1. [PtCl₃(OH)(H₂O)₂](aq), octahedral structure, 2S + 1 = 1: B3LYP-D4/C-PCM with 12 explicit outer waters Pt–Cl bond length (avg.) 2.345 angstrom, average Pt–OH bond length 1.984 angstrom, average platinum–water bond length 2.067 angstrom, number of H-bonds donated to outer-shell waters 4, number of hydrogen bonds donated to the solute by outer-shell water molecules 4